First-principles data

When Mg2TiO4 in P-3m1 is calculated with MACE-MPA-0 (machine-learned potential), the formation energy per atom is -2.94 eV/atom. Measurements on Mg2TiO4 (Fd-3m) find a formation enthalpy of -2164 kJ/mol (298 K).